r2SCAN+rVV10 gives Tb(SeO3)I in Pnma (remark: 4f moments left out) a magnetic moment of 0.00 μB per atom. r2SCAN+U predicts that Mg3Fe3(AsO4)4 in P2_1/c, no. 14 has a magnetic moment of 0.00 μB per atom. r²SCAN gives SrRu2O6 in P-31m, no. 162 a magnetic moment of 0.00 μB per atom. r2SCAN+rVV10 predicts that HgTe in F-43m, no. 216 has a magnetic moment of 0.00 μB per atom. r²SCAN gives Fe3Rh3Sn2 in Pmmm, no. 47 a magnetic moment of 0.00 μB per atom. r²SCAN predicts that SmPtAs in P63/mmc (remark: 4f moments left out) has a magnetic moment of 0.00 μB per atom. r2SCAN+rVV10 predicts that PbTm2S4 in Pnma, no. 62 (remark: 4f moments left out) has a magnetic moment of 0.00 μB per atom. HSE06 gives BeHgSi2As4 in I-4 a magnetic moment of 0.00 μB per atom.